Calculated properties

HSE06 hybrid DFT gives In substituting for Si (In_Si) in Hf3Si2 (P4/mbm, tetragonal) (1 out of 12) an energy of substitution of 2.37 eV.
HSE06 hybrid DFT predicts that Ga substituting for Pt (Ga_Pt) in ZnPtSr (Pnma, orthorhombic) (1 out of 8) has an energy of substitution of 1.69 eV.